Calculated properties

- CrNiO6Te (space group P-31c): HSE06 size of the largest magnetic moment inside any nickel atomic sphere 1.76 Bohr magnetons, size of the largest magnetic moment inside any chromium atomic sphere 1.70 Bohr magnetons
- nickel rhodium sulfide Ni3Rh3S8 (space group R-3m): HSE06 size of the largest magnetic moment inside any nickel atomic sphere 1.32 Bohr magnetons
- RbCe(SO4)2·H2O (space group P21/c): HSE06 size of the largest magnetic moment inside any cerium atomic sphere 0.95 Bohr magnetons
- LiMoO4Si (space group Cmcm): HSE06 size of the largest magnetic moment inside any molybdenum atomic sphere 1.69 Bohr magnetons